Calculated properties

| Compound | Space group | Case | Theory | Volume [A^3/atom] |
|---|---|---|---|---|
| Al2PAs | P3m1 | +3% uniaxial strain parallel to [0001] | GFN1-xTB (tight binding) | 21.8 |